When F<sub>8</sub>FeHfLi<sub>2</sub> (space group I-4) is calculated with PBE+U, the formation energy is -3.47 eV atom⁻¹.